## RbCa₂TaO₅ (space group Immm)
optB88-vdW results
volume: 14.8 Å³ per atom

## BaSrAuBi (space group F-43m)
LDA results
lowest optical phonon at the zone centre (negative if imaginary): 45.61 cm⁻¹

## Al2In (space group C2/m)
r2SCAN results
density of states within about 0.2 eV of the Fermi level: 0.402 states/eV per atom
shear modulus (Hill average): 12.53 GPa
Young's modulus (Hill average): 35.03 GPa
Drude plasma energy (mean over directions): 11.70 eV
resistivity times mean free path, ρλ (mean over directions): 5.878 10⁻¹⁶ Ω m²
Poisson's ratio (Hill average): 0.398

## PdAuZn (space group Cm), -2.25% biaxial strain in the (001) plane
PBEsol results
density of states within about 0.2 eV of the Fermi level: 0.234 states/eV per atom
energy relative to the unstrained cell: 11.08 meV/atom
mean in-plane stress, positive in tension: -5.318 GPa

## KNa₂AsO₄ (space group I-42m)
PBEsol results
volume: 15.1 Å³ per atom

## GePtS₂Se₂ (space group Imm2)
PBEsol results
calculated band gap: 0.30 eV

## CdSnSiO5 (space group C2/c)
HSE06 results
calculated band gap: 4.18 eV

## HfZrCGe (space group P-6m2)
MACE-MPA-0 (machine-learned potential) results
lowest optical phonon at the zone centre (negative if imaginary): 63.09 cm⁻¹